DFT results

formula, case, functional, remark, result
"amorphous SiO2 with 4.1 OH per nm², carrying the product of O-H* + Ru(acac)2(CO)2 → O-Ru(acac)(CO)2* + Hacac", "H2 adsorbed, surface cell area 1.45 nm²", ωB97M-V//r2SCAN+rVV10, not checked against measurements; one patch of a glass that a learned potential made; the precursor's own reaction is doubtful; the slab has a lower form, molecular ΔE_ads (negative for binding) -0.80 eV
bare TiN(100) slab, "reaction Ru(tmm)(CO)3 → Ru(tmm)(CO)2* + CO* (Ru(tmm)(CO)3 = tricarbonyl(trimethylenemethane)ruthenium) at a full inhibitor layer of 1,3-diisopropylimidazol-2-ylidene (bound by IiPr → C9H15N2* + ½ H2; 1.7 per nm²), lateral cell area 1.78 nm², under 10 Pa of gas", transition-state theory on rev-vdW-DF2//r2SCAN+rVV10, "not checked against measurements; from a constrained structure, not a true saddle; its electronic state is in doubt; the product can fall back, so it assumes a further step that takes 1 s; with estimated vibrations", "log10 of the site-normalised net rate (s⁻¹) at 150 °C, parallel reactions not considered -15.3; log10 of the site-normalised net rate (s⁻¹) at 250 °C, parallel reactions not considered -15.0; log10 of the site-normalised net rate (s⁻¹) at 350 °C, parallel reactions not considered -14.7"